We ran B3LYP-D4/C-PCM on the second transition state in the aqueous cleavage of the Si-N bond of SiF2-NH in the ring SiF2NH(SiH2NH)3 (a cluster model of silicon nitride) by HF2⁻ (3 further explicit waters, etchant at 1 mol/L, associative path; at this point: 2 H transfers) and found that its internuclear distance of the scissile Si–N bond to the leaving group is 1.717 Å and its absolute value of the imaginary frequency is 993 cm⁻¹.

When diffusion of aluminum in bulk molybdenum is calculated with RPBE (remark: the same calculation in r2SCAN missed its lab check), the energy of Al in the substitutional position above its ground-state configuration there is 0.00 eV and the energy of the Al_Mo–V_Mo pair relative to the most stable Al state there is 2.68 eV.

When an O atom (bonded to 4 In; 2.86 Å from the defect) at an O vacancy (charge 0; the missing O was bonded to 3 In and 1 Ga; nearest metals In at 1.7 Å, Ga at 1.8 Å, In at 2.2 Å, In at 2.6 Å and Ga at 3.0 Å) in amorphous oxide of In and Ga in the atomic ratio 1:1 is calculated with DFT (r2SCAN) (remark: not checked against measurements; a learned potential made the glass; with the core hole its sign may differ), the initial-state O 1s core-level binding energy shift relative to the O average in the defect-free film is -0.32 eV and the defect-induced initial-state shift in the O 1s binding energy of the same atom is 0.04 eV.

We ran DFT-PBEsol on one adsorbed S atom on an Hf(0001) substrate and found that its nearest-neighbor Hf distance at the lowest-energy site is 2.51 Å, its had at the global-minimum site (zero at the clean surface's outermost atom) is 1.70 Å, its absolute value of the Hirshfeld-projected spin moment on the adatom, most stable site is 0.00 μB and its E_hcp − E_fcc is 0.171 eV.

When interstitial Os in HfC in Fm-3m is calculated with PBEsol on r2SCAN geometries (remark: not checked against measurements), the solution energy of Os relative to bulk Os is 9.63 eV.

When an ordered monolayer of the amine C6H7N (R-NH2 → RNH2*, R = phenyl) on unmodified rhodium (111) (grafting density 4.02 molecules/nm², 2 per simulation cell) is calculated with rev-vdW-DF2, the average number of bonds between adsorbate and surface, Nb is 1 per molecule and the mean d(N_mol–Rh_surf) is 2.19 Å.

We ran hybrid DFT (HSE06) on Ga on Zr's site next to a vacancy of O in monoclinic ZrO2 in P21/c (charge +2, spin 1/2, on the O site with 3 Zr at a mean 2.09 Å, about C1 symmetry, nucleus: Zr with 7 O at 2.03 to 2.68 Å, 2.68 Å from the atom with the most spin) (remark: the isotropic part is numerically unsure by about 3 MHz; the isotropic part lacks core polarization) and found that its smallest-magnitude principal value of the ⁹¹Zr hyperfine tensor is 2.58 MHz, its zirconium-91 principal hyperfine coupling (intermediate in magnitude) is 2.68 MHz and its zirconium-91 principal hyperfine coupling (largest in magnitude) is 3.21 MHz.

When Pt on Ti's site in rutile TiO2 in P42/mnm (charge +2, spin 1, about C1 symmetry, nucleus: O with 3 Ti at 1.96 to 1.97 Å, 2.76 Å from the atom with the most spin, mean of 3 alike) is calculated with r2SCAN on HSE06 geometries (remark: in a test radical the isotropic part was over 25% off the all-electron value), the ¹⁷O isotropic hyperfine coupling constant is -3.16 MHz and the electron–nuclear dipolar coupling constant T for ¹⁷O (A∥ = A_iso + 2T) is -1.56 MHz.

We ran r2SCAN ΔSCF on r2SCAN+rVV10 geometries on an O atom (in CO; bonded to C) of reacted CO (inserted into a surface Si-Si bond) on (2×2) adatom and rest-atom reconstruction of bare Si(111) (areal coverage of 0.65 per square nanometer) (remark: not checked against measurements; the real surface's full reconstruction is left out; other products may be lower) and found that its initial-state contribution to the oxygen 1s chemical shift from oxygen bonded to carbon in CO vapour is -1.85 eV.

When the reaction dmap* → CH3CHCH2N(CH3)CH3* + O* on Ni/Si-terminated NiSi(010) (axes b < a < c) (dmap: 1-dimethylamino-2-propoxide) is calculated with RPBE//rev-vdW-DF2, the forward barrier Ea,fwd, referenced to the adsorbed reactant is 1.34 eV.

We ran LAK on r2SCAN geometries on a Zn atom (bonded to 4 O; 2.78 Å from the defect) at interstitial H (charge +1; as a hydroxyl; nearest metals In at 2.6 Å, In at 2.7 Å, In at 2.7 Å, Zn at 2.8 Å and In at 2.9 Å) in amorphous oxide of In and Zn in the atomic ratio 2:1 (remark: such values missed their lab check; a learned potential made the glass; includes a lasting rearrangement of the glass) and found that its nuclear quadrupole coupling constant C_Q of ⁶⁷Zn is -30.0 MHz.

When one impact of a neutral 50 eV Ar atom on Cl-exchanged α-quartz SiO2(0001) (9.7 geminal silanols per nm², 6.3 OH→Cl exchanges per nm²) (projectile launched perpendicular to the surface, aimed to miss chlorine at height 0.7 Å by 1.52 Å and oxygen at depth 2.2 Å by 1.33 Å, 0 K substrate, negative depths lie above the highest host atom) is calculated with r2SCAN molecular dynamics (remark: the total energy wasn't well conserved; one trajectory, not a mean), the projectile KE after 27 fs is 37.16 eV, the projectile KE after 31.9 fs is 36.34 eV, the projectile KE after 41.8 fs is 25.30 eV, the projectile KE after 49.9 fs is 19.85 eV, the projectile KE after 104.9 fs is 2.00 eV and the projectile KE after 278.9 fs is 0.36 eV.

We ran optB88-vdW//rev-vdW-DF2 on NH2 on Ru(10-15) precovered with 1.8 ethylbenzene molecules per nm² (1.69 nm² cell, PhEt: ethylbenzene) (remark: the same calculation in rev-vdW-DF2 missed its lab check on clean surfaces) and found that its formation energy ΔEf with respect to gaseous NH3 and H2 is -1.10 eV.

When a Ga atom (bonded to 4 O; 3.89 Å from the defect) at two interstitial H from a split H2 (charge 0; as one H on metal and a hydroxyl; the metals nearest to either H are Zn at 1.7 Å, In at 2.1 Å, Zn at 2.5 Å, Zn at 2.5 Å and In at 2.7 Å) in non-crystalline InGaZnO4 formed by cooling at 270 kelvin per picosecond is calculated with DFT (r2SCAN) (remark: not checked against measurements; a learned potential made the glass; with the core hole its sign may differ), the initial-state Ga 1s core-level binding energy shift relative to the Ga average in the defect-free film is 0.12 eV and the defect-induced initial-state shift in the Ga 1s binding energy of the same atom is -0.03 eV.

When one impact of a neutral 25 eV F atom on free monolayer of h-BN (incident along the normal, on a line that passes 0.71 Å from B at the top and 0.73 Å from N at the top, slab at 0 K) is calculated with DFT (r2SCAN) (remark: not checked against measurements; one trajectory, not a mean), the lasting energy change of the relaxed slab holding the F and whatever left it, at rest, relative to the untouched slab and the free projectile is -1.41 eV.

When a Ca_{Al} center in alpha-aluminum(III) oxide (charge 0, spin 1/2, about C1 symmetry, nucleus: Al with 6 O at 1.84 to 2.00 Å, 1.87 Å from the atom with the most spin) is calculated with r2SCAN on HSE06 geometries, the atomic spin population (Voronoi partitioning) is -0.003 electrons.

When the transition state of the gas-phase oxidative addition NbCp(CO)3 + SiH2Cl2 → Nb(SiH2Cl)CpCl(CO)3 (on the singlet surface) is calculated with ωB97X-D3(BJ), the absolute value of the imaginary frequency is 105 cm⁻¹, the additional inter-reactant C–Si bond distance is 2.67 Å, the Mayer bond order of the additional C–Si bond between the two reactants is 0.14 and the Hirshfeld charge of the first reactant fragment is 0.08 e.

We ran hybrid DFT (HSE06) on Hf-on-Al substitutional defect near the amorphous HfO2/amorphous Al2O3 heterointerface (0.4 Å deep in the a-Al2O3 layer measured from interface 1, bonded to 5 O) (remark: one site in one model; shallow levels aren't counted) and found that its equilibrium trap charge state with EF at Ev of a-HfO2 is 1 e and its stable charge q with the Fermi energy at the amorphous HfO2 conduction-band edge is -1 e.

When anatase TiO2 (I41/amd) with Si on 6.25% of the Ti sites (1.8×10²¹ cm⁻³) (periodic array of neutral dopants, at the undoped r2SCAN lattice, no spin-orbit coupling) is calculated with HSE06 on r2SCAN geometries (remark: not checked against measurements), the electron–dopant coupling strength (RMS matrix element × cell volume, Δk = 0.66 Å⁻¹, 0.12 eV from the CB edge) is 30 eV Å³.

When an O atom (of a hydroxyl; neighbours Zn at 2.07 Å (which has 5 O), In at 2.25 Å (4 O), In at 2.27 Å (6 O); H at 0.984 Å; 0.98 Å from the defect) at an O vacancy holding two H (charge +2; as one H on metal and a hydroxyl; the missing O was bonded to 2 In and 2 Zn; nearest metals In at 1.9 Å, Zn at 2.1 Å, Zn at 2.2 Å, Ga at 3.1 Å and In at 3.2 Å) in amorphous In-Ga-Zn oxide (In:Ga:Zn = 1:1:4) is calculated with DFT (r2SCAN) (remark: such values missed their lab check; a learned potential made the glass), the C_Q (e²qQ/h) of ¹⁷O is -4.52 MHz and the ηQ is 0.60.

When migration of the Pd interstitial in rutile germanium(IV) oxide in P42/mnm (path: the lowest for long-range travel along one line, charge +2) is calculated with DFT (r2SCAN) (remark: not checked against measurements), the diffusion barrier is 0.91 eV, the activation volume for migration (positive when the barrier increases with pressure) is 0.3 Å³, the ∂Em/∂ε_biax in the (001) plane, tensile strain positive is -41 meV/% and the dE_m/dε (uniaxial stress ∥ [100], tensile ε > 0) is -11 meV/%.

When the reaction N(surface) + 3 HF(g) → 3 F(surface) + NH3(g) on (0001)-oriented β-Si3N4 whose surface, originally holding 6.0 F and 6.0 NH per nm², has lost 1.3 N/nm² and gained 3 F for every N lost (lateral cell area of 1.50 nm²) is calculated with HSE06//r2SCAN+rVV10 (remark: not checked against measurements; a rebuilt layer, which a real surface needn't reach), the cumulative average reaction energy up to this coverage, starting from zero is -2.26 eV and the coverage-averaged reaction energy, 0.7 nm⁻² → this coverage is -2.27 eV.

We ran HSE06 ΔSCF on an N atom (bonded to 2 Si at 1.65 to 1.66 Å with an angle of 142°; 3.3 Å from the defect's centre; 2.1 Å into the amorphous Si3N4 from the interface at the N face (000-1) of GaN) at an N vacancy (charge +1; 5.3 Å into the amorphous Si3N4 from the interface at the N face (000-1) of GaN) in a stack of Si3N4 on the polar faces of GaN (remark: atoms' shifts narrowly missed their lab check; one small model of the interface; includes a wider rearrangement of the stack; atoms move off their sites; a bond of the stack has broken; includes this model's interface dipole) and found that its N 1s CLS vs. the mean BE in the defect-free GaN interior is -1.57 eV.

We ran RPBE + defect scattering theory on one added atom of sulfur in cobalt disilicide in Fm-3m (on a Co site, having kicked out the Co atom) (remark: not checked against measurements; less reliable, as a host atom has left its site; probably only metastable against splitting into two defects) and found that its residual resistivity increase per at.% of defects, dilute limit is 21.4 μΩ cm per at.%.

We ran DFT (r2SCAN) on an O atom (bonded to 1 In and 3 Zn; 3.15 Å from the defect) at an O vacancy (charge 0; the missing O was bonded to 4 Zn; nearest metals Zn at 1.6 Å, Zn at 1.7 Å, Zn at 1.8 Å, Zn at 2.4 Å and Zn at 3.4 Å) in amorphous oxide of In and Zn in the atomic ratio 1:2 (remark: such values missed their lab check; a learned potential made the glass; the sign means little, as η is near 1) and found that its C_Q (e²qQ/h) of ¹⁷O is 1.41 MHz and its ηQ is 0.98.

When N_i at the Si core of the Lomer edge dislocation in carborundum in F-43m (Burgers vector 1/2⟨110⟩, line along ⟨110⟩, glide plane (001), core structure: 5/7 ring, one defect per 12.3 Å of line) is calculated with HSE06 on r2SCAN geometries (remark: not checked against measurements; the crystal between the cell's cores is strongly sheared), the most stable charge state at the dislocation core with the Fermi level at mid-gap is 0.00 e, the stable q (bulk site, EF − EV = Eg/2) is 1 e, the +3/0 charge-state transition energy at the dislocation core, referenced to the bulk valence band edge is 1.09 eV, the 0/-1 charge-state transition energy at the dislocation core, referenced to the bulk valence band edge is 1.81 eV, the (+3/+1) transition level above the bulk valence band maximum for the defect in bulk material is 0.87 eV and the (+1/0) transition level above the bulk valence band maximum for the defect in bulk material is 1.12 eV.

When an O atom (in C2CoNO3; bonded to N) of the adsorbed product of the step Co(CO)3(NO) → Co(CO)2(NO)* + CO on surface-hydroxylated m-HfO2(-111) (2.3 OH_t and 2.3 OH_br per nm²) (areal coverage of 0.76 per square nanometer) is calculated with r2SCAN ΔSCF on r2SCAN+rVV10 geometries (remark: its lab check passed, but had no case like this; the product may have lower forms), the ΔBE_initial(O 1s) vs. substrate peak is 3.10 eV.

When an ordered monolayer of the thiol C11H25NS (R-SH → RS* + ½ H2, R = 11-aminoundecyl) on bare RuAl(110) surface is calculated with optB88-vdW on rev-vdW-DF2 geometries (remark: not checked against measurements; r2SCAN+rVV10's magnetism here may be an artefact; a small difference, which magnifies errors), the ΔE_rxn per additional molecule for a coverage change from 3.19 to 3.99 nm⁻² (exothermic if negative) is -3.8 eV and the ΔE_rxn per additional molecule for a coverage change from 3.99 to 5.32 nm⁻² (exothermic if negative) is -2.8 eV.

We ran LAK on r2SCAN geometries on a Ga atom (bonded to 4 O; 3.87 Å from the defect) at an O vacancy holding one H (charge -1; as H on metal; the missing O was bonded to 3 Ga; nearest metals Ga at 1.7 Å, Ga at 1.8 Å, Ga at 2.2 Å, Zn at 2.9 Å and Ga at 3.1 Å) in amorphous oxide of Ga and Zn in the atomic ratio 2:1 (remark: such values missed their lab check; a learned potential made the glass; metals trap two of the electrons) and found that its gallium-71 quadrupolar coupling C_Q is 21.4 MHz.

When an unsupported w-ZnO(10-10) film (P6_3mc, 6 cation layers) (p(2×1), clean surfaces, 1 Mg on Zn sites per 34 Å², dopants in the central layers) is calculated with one-shot HSE06 on r2SCAN+rVV10 orbitals and geometries (remark: not checked against measurements), the solution energy (taking up rock-salt MgO and giving off wurtzite ZnO) is 0.147 eV per Mg.

When the protonolysis channel of the gas-phase TaF5 + CH3C(O)OH reaction leading to Ta(CH3C(O)O)F4 + HF is calculated with transition-state theory with Eckart tunneling on ωB97M-V//ωB97X-D3(BJ) (remark: this method missed its lab check on rates; overstated, as the saddle lies below the reactants), the log₁₀ of the second-order rate constant (cm³ molecule⁻¹ s⁻¹) in the infinite-pressure limit at 100 °C is -12.4, the log₁₀ of the second-order rate constant (cm³ molecule⁻¹ s⁻¹) in the infinite-pressure limit at 200 °C is -12.9, the log₁₀ of the second-order rate constant (cm³ molecule⁻¹ s⁻¹) in the infinite-pressure limit at 300 °C is -13.3 and the log₁₀ of the second-order rate constant (cm³ molecule⁻¹ s⁻¹) in the infinite-pressure limit at 400 °C is -13.4.

When a C atom (bonded to 2 C and N) of intact adsorbed aniline on AlN(0001), with three F for every four top Al atoms (coverage 1.00 per nm²) is calculated with PBEsol ΔSCF on r2SCAN+rVV10 geometries (remark: not checked against measurements; the slab has an unscreened polarization field; a bond of the surface opens), the ΔBE(C 1s) vs. C bonded to N and 2 C in C6H5NH2(g) is 1.32 eV.